First-principles data

r²SCAN+rVV10 run on Nb2VS3Se3 (P3m1, No. 156) (remark: doubtful: it includes the strain energy of another functional's geometry) finished: formation enthalpy = -1.0 eV atom⁻¹